Simulation summary

r2SCAN+rVV10 predicts that Gd-doped polar orthorhombic Hf0.25Zr0.75O2 (Pca2₁) with Gd on 12.5% of cation sites and charge-compensating vacancies on 3.12% of O sites (zero external stress, one Zr21Hf7Gd4O62 SQS supercell, one domain, index 1 for the long axis and 3 for the polar axis, pointing along P relative to fluorite) (remark: not checked against measurements; the polar phase is strongly distorted; a more distorted form of the stress-free polar phase is lower; uncertain, as one strain is very soft; linear only in small strains) has a piezoelectric strain coefficient d31 of -4.5 pm/V, a piezoelectric strain coefficient d32 of -1.4 pm/V, a piezoelectric strain coefficient d15 of -0.5 pm/V and a piezoelectric strain coefficient d24 of 13.5 pm/V.
r2SCAN meta-GGA gives polar Pca2₁ ZrO2 with cation-site fractions of 6.25% Ba and 6.25% W (zero external stress, one Zr28Ba2W2O64 SQS supercell, one domain, index 1 for the long axis and 3 for the polar axis, pointing along P relative to fluorite) (remark: not checked against measurements; the polar phase is strongly distorted; uncertain, as one strain is very soft) a piezoelectric strain coefficient d31 of -24.3 pm/V, a piezoelectric strain coefficient d32 of 8.0 pm/V, a piezoelectric strain coefficient d15 of -12.4 pm/V and a piezoelectric strain coefficient d24 of 49.6 pm/V.
r2SCAN meta-GGA gives La-doped polar orthorhombic ZrO2 (Pca2₁) with La on 12.5% of cation sites and charge-compensating vacancies on 3.12% of O sites (zero external stress, one Zr28La4O62 SQS supercell, one domain, index 1 for the long axis and 3 for the polar axis, pointing along P relative to fluorite) (remark: not checked against measurements; the polar phase is strongly distorted) a piezoelectric strain coefficient d31 of -1.1 pm/V, a piezoelectric strain coefficient d32 of -1.6 pm/V, a piezoelectric strain coefficient d15 of 0.8 pm/V and a piezoelectric strain coefficient d24 of 10.8 pm/V.
r2SCAN meta-GGA gives wurtzite-type AlN with lithium substituted on 16.7% and tantalum on 16.7% of the cation sites (zero stress, one Al32Li8Ta8N48 special quasirandom structure (SQS), single-domain) (remark: the same calculation in r2SCAN+rVV10 missed its lab check; uncertain, as one strain is very soft) a piezoelectric strain coefficient d31 of -8.7 pm/V and a piezoelectric strain coefficient d15 of -0.9 pm/V.
HSE06 hybrid DFT gives wurtzite Al0.67Sc0.33N with Mg on 8.33% of the cation sites and Ti on 8.33% of the cation sites (stress-free, one quasi-random Al24Sc16Ti4Mg4N48 cell, single domain) (remark: the same calculation in r2SCAN+rVV10 missed its lab check; uncertain, as one strain is very soft) a piezoelectric strain coefficient d31 of -18.3 pm/V and a piezoelectric strain coefficient d15 of -1.5 pm/V.
r2SCAN meta-GGA predicts that polar orthorhombic (Pca21) ZrO2 with Gd on 6.25% of the cation sites, Ga on 6.25% of the cation sites and compensating vacancies on 3.12% of the O sites (stress-free, one quasi-random Zr28Gd2Ga2O62 cell, single domain, axis 1 the long one and 3 along the polarization as counted from fluorite) (remark: not checked against measurements; uncertain, as one strain is very soft) has a piezoelectric strain coefficient d31 of 71.9 pm/V, a piezoelectric strain coefficient d32 of -60.0 pm/V, a piezoelectric strain coefficient d15 of -4.1 pm/V and a piezoelectric strain coefficient d24 of 16.1 pm/V.
DFT-LDA predicts that polar orthorhombic Hf0.5Zr0.5O2 containing Si on 6.25% of cation sites and uncompensated V_O on 3.12% of O sites (zero external stress, one Hf15Zr15Si2O62 SQS supercell, one domain, index 1 for the long axis and 3 for the polar axis, pointing along P relative to fluorite) (remark: not checked against measurements; uncertain, as one strain is very soft) has a piezoelectric strain coefficient d31 of -0.4 pm/V, a piezoelectric strain coefficient d32 of -1.7 pm/V, a piezoelectric strain coefficient d15 of 0.1 pm/V and a piezoelectric strain coefficient d24 of 12.3 pm/V.
DFT (PBEsol) predicts that beryllium-doped wurtzite ZnO (50% of cation sites) (zero stress, one Zn24Be24O48 special quasirandom structure (SQS), single-domain) (remark: the same calculation in r2SCAN+rVV10 missed its lab check) has a piezoelectric strain coefficient d31 of -2.6 pm/V and a piezoelectric strain coefficient d15 of -4.7 pm/V.
r2SCAN meta-GGA gives Sc-doped polar orthorhombic ZrO2 (Pca2₁) with Sc on 18.8% of cation sites and charge-compensating vacancies on 4.69% of O sites (zero external stress, one Zr26Sc6O61 SQS supercell, one domain, index 1 for the long axis and 3 for the polar axis, pointing along P relative to fluorite) (remark: not checked against measurements; a more distorted form of the stress-free polar phase is lower) a piezoelectric strain coefficient d31 of 15.1 pm/V, a piezoelectric strain coefficient d32 of -7.0 pm/V, a piezoelectric strain coefficient d15 of 11.9 pm/V and a piezoelectric strain coefficient d24 of 46.3 pm/V.
DFT-LDA gives Ca-doped polar orthorhombic ZrO2 (Pca2₁) with Ca on 9.38% of cation sites and charge-compensating vacancies on 4.69% of O sites (zero external stress, one Zr29Ca3O61 SQS supercell, one domain, index 1 for the long axis and 3 for the polar axis, pointing along P relative to fluorite) (remark: not checked against measurements; the polar phase is strongly distorted; uncertain, as one strain is very soft) a piezoelectric strain coefficient d31 of 2.4 pm/V, a piezoelectric strain coefficient d32 of -2.0 pm/V, a piezoelectric strain coefficient d15 of 4.0 pm/V and a piezoelectric strain coefficient d24 of 13.9 pm/V.
r2SCAN+rVV10 predicts that HfO2 doped with 12.5% Mo (cation-site basis) in the polar orthorhombic Pca2_1 phase, with 6.25% cation vacancies (cation-site basis) as charge compensation (zero external stress, one Hf26Mo4O64 SQS supercell, one domain, index 1 for the long axis and 3 for the polar axis, pointing along P relative to fluorite) (remark: not checked against measurements; uncertain, as one strain is very soft) has a piezoelectric strain coefficient d31 of -12.3 pm/V, a piezoelectric strain coefficient d32 of -3.3 pm/V, a piezoelectric strain coefficient d15 of -12.6 pm/V and a piezoelectric strain coefficient d24 of 7.0 pm/V.
r2SCAN+rVV10 gives polar orthorhombic (Pca21) ZrO2 with La on 12.5% of the cation sites, Ti on 6.25% of the cation sites and compensating vacancies on 3.12% of the O sites (stress-free, one quasi-random Zr26La4Ti2O62 cell, single domain, axis 1 the long one and 3 along the polarization as counted from fluorite) (remark: not checked against measurements; the polar phase is strongly distorted) a piezoelectric strain coefficient d31 of 12.1 pm/V, a piezoelectric strain coefficient d32 of -7.1 pm/V, a piezoelectric strain coefficient d15 of 13.7 pm/V and a piezoelectric strain coefficient d24 of 33.0 pm/V.